DFT results

Q: What does PBEsol ΔSCF on r2SCAN+rVV10 geometries give for a surface Rh atom (bonded to 9 Rh, and to C and Si of the adsorbate; 0.3 Å above the adsorbate-free surface's top heavy atom) beside reacted SiMe3Cl (split into C2H6Si (on Rh), CH3 (on Rh) and Cl (on Rh)) on clean Rh(111) surface (adsorption density 1.01 nm⁻²) (remark: its lab check passed, but had no case like this; other products may be lower)?
A: The Rh 3d5/2 core-electron binding energy (CEBE) from E<sub>F</sub> on a scale anchored to one measured line is 307.21 eV and the Rh 3d5/2 chemical shift referenced to the substrate's own Rh 3d5/2 line is 0.00 eV.